Calculations on a Ti_i center in hafnon (hafnium orthosilicate) with DD-RSH-CAM (remark: a lower state may be missing; this method missed its lab check on levels) yield a luminescence band width at 300 K for capture of a hole by the defect with charge +2 of 0.76 eV.

With HSE06, we obtain for a Br_O center in tetragonal PTO (lattice site of multiplicity 1 and Wyckoff letter b, bonded to 1 Ti, bond lengths averaging 1.76 Å) (remark: this method missed its lab check on levels) a luminescence band width at 300 K for capture of a hole by the defect with charge 0 of 0.67 eV.